{"compound": "hydroxylated m-HfO2(-111) with terminal and bridging OH coverages of 2.3 and 2.3 nm⁻²", "system": "surface O atom (bonded to Hf, and to Si of the adsorbate; accepting an H bond from O; level with the adsorbate-free surface's top heavy atom) beside the adsorbed product of the step O-H* + SiH2(NEt2)2 → O-SiH2(NEt2)* + HNEt2, coverage = 0.76/nm2", "method": "r2SCAN+rVV10", "remark": "the product may have lower forms", "bonded O–Hf distance [angstrom]": 2.07, "O–Si(ads) bond length [angstrom]": 1.62, "H-to-acceptor distance in the hydrogen bond received from oxygen [angstrom]": 1.94}